GeSbSe in C2/m, no. 12 by r2SCAN+rVV10 → lattice thermal conductivity along the most conductive direction at room temperature (dispersion-corrected r2SCAN) 5.8 W m⁻¹ K⁻¹
Ga2Al2Sb3As in P-4m2, no. 115 by r2SCAN, on the structure from r2SCANh → optical relative permittivity at the r²SCAN level 11.91